- sphalerite ZnTe, P_i defect: r2SCAN+rVV10 QTAIM charge of the P atom with the defect in the +1 charge state -0.33 e, QTAIM charge of the P atom with the defect in the -1 charge state -0.73 e
- H-covered Ru(0001) (1 ML, fcc sites), (dimethylamino)trimethylsilane adsorbed, 1.01 nm² cell: RPBE//r2SCAN+rVV10 (remark: not checked against measurements) energy change on adsorption of the intact molecule (negative if bound) 0.41 eV
- gaseous Mg(OH)(OtBu), name: (tert-butoxo)(hydroxo)magnesium: ωB97M-V without VV10//ωB97X-D3(BJ) (remark: not checked against measurements) static electronic polarizability (α_xx + α_yy + α_zz)/3 11.9 Å³
- 2×1 reconstruction of the Si0.5Ge0.5 (100) surface terminated with one hydrogen per dimerized atom, reaction Mo(CO)6 → Mo(CO)5* + CO, 1.22 nm² cell: r2SCAN+rVV10 (remark: one random arrangement of the alloy) d_TS(Mo–C) of the bond cleaved in the reaction 2.99 Å, lower bound on the saddle-point imaginary frequency 103 cm^-1, ΔZPE‡ relative to the separated reactants -0.04 eV
- the gas-phase reaction Co(acac)(C4H6) → Co(C4H6) + acac, C4H6: butadiene, acac: acetylacetonato: a collision-limit estimate on r2SCAN-D4//PBE0-D3(BJ) (remark: not checked against measurements; a ground state's spin is unsure) maximum possible log10 k∞ at 200 °C, k∞ in s⁻¹ -27.7, maximum possible log10 k∞ at 300 °C, k∞ in s⁻¹ -19.2, maximum possible log10 k∞ at 400 °C, k∞ in s⁻¹ -13.3
- V_Si at the Y-terminated (010) surface of CrB-type YSi, ideal cut, lowest-energy termination: GGA-PBEsol (remark: not checked against measurements; uses lower magnetic states in which it wasn't relaxed; this ideal face wouldn't be stable in equilibrium) E_f^eff at 300 °C (relative to stoichiometric bulk) 1.91 eV
- As2Se3 (C2/m), interstitial C, with the pure elements as reservoirs: rev-vdW-DF2 with HSE06 band edges (remark: a lower state may be missing; not checked against measurements) E_form (E_F at midgap) 3.24 eV, q minimizing the formation energy E_f(q) at E_F = E_g/2 above the VBM -2 e
- CH3OH on Si-terminated RhSi(011) in the MnP structure, indexed with b < a < c: optB88-vdW//rev-vdW-DF2 (remark: the same calculation in rev-vdW-DF2 missed its lab check on binding energies) adsorption free energy in the harmonic approximation at 200 °C and 10 Pa 0.29 eV, adsorption free energy in the harmonic approximation at 300 °C and 10 Pa 0.53 eV, adsorption free energy in the harmonic approximation at 400 °C and 10 Pa 0.76 eV